{"compound": "Al3 Cu1 Ni2", "space_group": "No. 123", "method": "DFT (r2SCAN)", "elastic stiffness C11 [GPa]": 213, "elastic stiffness C12 [GPa]": 140, "elastic stiffness C13 [GPa]": 138, "elastic stiffness C33 [GPa]": 208, "elastic stiffness C44 [GPa]": 127, "elastic stiffness C66 [GPa]": 130}
{"compound": "Mg3FePt12", "space_group": "P4/mmm", "method": "DFT (r2SCAN)", "elastic stiffness C11 [GPa]": 297, "elastic stiffness C12 [GPa]": 172, "elastic stiffness C13 [GPa]": 175, "elastic stiffness C33 [GPa]": 296, "elastic stiffness C44 [GPa]": 113, "elastic stiffness C66 [GPa]": 112}
{"compound": "C12H10O2PbS2", "space_group": "P21/c", "method": "r²SCAN+rVV10", "elastic stiffness C44 [GPa]": 13.7, "elastic stiffness C55 [GPa]": 9.0, "elastic stiffness C66 [GPa]": 9.2, "elastic stiffness C15 [GPa]": -13.3, "elastic stiffness C25 [GPa]": -2.6, "elastic stiffness C35 [GPa]": 0.2}
{"compound": "C1 Fe2 Si1 Zr1", "space_group": "No. 63", "method": "DFT (r2SCAN)", "elastic stiffness C44 [GPa]": 78.3, "elastic stiffness C55 [GPa]": 119, "elastic stiffness C66 [GPa]": 79.5}
{"compound": "Au5 Mg4 Zr1", "space_group": "No. 123", "method": "DFT (r2SCAN)", "elastic stiffness C11 [GPa]": 123, "elastic stiffness C12 [GPa]": 83.7, "elastic stiffness C13 [GPa]": 87.4, "elastic stiffness C33 [GPa]": 126, "elastic stiffness C44 [GPa]": 60.9, "elastic stiffness C66 [GPa]": 53.3}
{"compound": "Pt1 Si64", "space_group": "No. 166", "method": "DFT (r2SCAN)", "elastic stiffness C11 [GPa]": 196, "elastic stiffness C12 [GPa]": 54.8, "elastic stiffness C13 [GPa]": 42.6, "elastic stiffness C33 [GPa]": 202, "elastic stiffness C44 [GPa]": 59.3, "elastic stiffness C14 [GPa]": -11.6}
{"compound": "Cu1 In3 Y1", "space_group": "No. 107", "method": "DFT (r2SCAN)", "elastic stiffness C11 [GPa]": 118, "elastic stiffness C12 [GPa]": 51.8, "elastic stiffness C13 [GPa]": 49.3, "elastic stiffness C33 [GPa]": 127, "elastic stiffness C44 [GPa]": 36.1, "elastic stiffness C66 [GPa]": 40.3}
{"compound": "lithium cobalt silicate", "space_group": "No. 33", "method": "r²SCAN+U", "elastic stiffness C11 [GPa]": 178, "elastic stiffness C12 [GPa]": 76.1, "elastic stiffness C13 [GPa]": 60.4, "elastic stiffness C22 [GPa]": 144, "elastic stiffness C23 [GPa]": 58.8, "elastic stiffness C33 [GPa]": 162}